Computed values

orthorhombic Ba3P4 (space group Fdd2)
functional: DFT-r2SCAN
calculated density: 4.18 g cm⁻³
energy above the convex hull of competing phases: -34 meV atom⁻¹
energy of cohesion: 3.98 eV per atom

orthorhombic AgCuO4V (space group Pnma)
functional: r²SCAN+U
calculated density: 5.69 g cm⁻³
energy above the convex hull of competing phases: 13 meV atom⁻¹

tetragonal Ba3NiO5 (space group I4/mcm)
functional: DFT-r2SCAN
calculated density: 5.97 g cm⁻³
energy above the convex hull of competing phases: 73 meV atom⁻¹
energy of cohesion: 5.02 eV per atom
density of states at the Fermi energy: 0.38 per eV per atom

monoclinic AlCs3Te3 (space group P2_1/c)
functional: DFT-r2SCAN
calculated density: 4.12 g cm⁻³
energy above the convex hull of competing phases: -67 meV atom⁻¹
energy of cohesion: 2.96 eV per atom

orthorhombic CeIn6Ni3 (space group Pmmn)
functional: DFT-r2SCAN
calculated density: 8.38 g cm⁻³
energy above the convex hull of competing phases: 14 meV atom⁻¹
energy of cohesion: 3.58 eV per atom
density of states at the Fermi energy: 0.45 per eV per atom

Y5HfN6 (space group C2/m)
functional: r²SCAN+rVV10
calculated density: 7.04 g cm⁻³
energy above the convex hull of competing phases: -14 meV atom⁻¹
energy of cohesion: 6.82 eV per atom
density of states at the Fermi energy: 0.12 per eV per atom

hexagonal N2Sc3Si (space group P6_3/mmc)
functional: DFT-r2SCAN
calculated density: 3.83 g cm⁻³
energy above the convex hull of competing phases: 98 meV atom⁻¹
energy of cohesion: 6.03 eV per atom
density of states at the Fermi energy: 0.18 per eV per atom

tetragonal As4SiSnZn2 (space group I-4)
functional: DFT-r2SCAN
calculated density: 5.14 g cm⁻³
energy above the convex hull of competing phases: 7 meV atom⁻¹
energy of cohesion: 3.06 eV per atom

hexagonal CuSbSr (space group P6_3/mmc)
functional: DFT-r2SCAN
calculated density: 5.79 g cm⁻³
energy above the convex hull of competing phases: -55 meV atom⁻¹
energy of cohesion: 3.58 eV per atom

trigonal N4Ti5 (space group P-3m1)
functional: DFT-r2SCAN
calculated density: 5.23 g cm⁻³
energy above the convex hull of competing phases: 34 meV atom⁻¹
energy of cohesion: 6.52 eV per atom
density of states at the Fermi energy: 0.42 per eV per atom

Na15Ba12RhAs16 (space group Cm)
functional: r²SCANh
calculated density: 4.47 g cm⁻³
energy above the convex hull of competing phases: 37 meV atom⁻¹

orthorhombic Cd4HgS5 (space group Cmc2_1)
functional: DFT-r2SCAN
calculated density: 5.27 g cm⁻³
energy above the convex hull of competing phases: 8 meV atom⁻¹
energy of cohesion: 2.64 eV per atom
observed: Cd4HgS5 (phase not stated): density 5.492 g/cm³ (orthorhombic, calculated from X-ray cell)